Simulation summary

PdAuCuSn4 [P2/m, no. 10] by PET-MAD-S 1.6 (machine-learned potential) => bulk modulus B0 81 GPa
AgAl6 [R-3m, no. 166] by EAM (force field) => bulk modulus B0 85 GPa
Sr2RhAgN [P4/mmm] by DFT-r2SCAN => bulk modulus B0 69 GPa
RuFeP2 [Pmc21] by DFT-r2SCAN => bulk modulus B0 210 GPa
Ni2GaSi [P4/mmm] by MACE-MPA-0 (machine-learned potential) => bulk modulus B0 152 GPa
ScInN2 [Pmc21, no. 26] by DFT-r2SCAN => bulk modulus B0 142 GPa
Sn3As2S6 [P-3, no. 147] by DFT-PBEsol => bulk modulus B0 38 GPa
LaLu2AlO6 [Pmn21, no. 31] by SevenNet-0 (machine-learned potential) => bulk modulus B0 131 GPa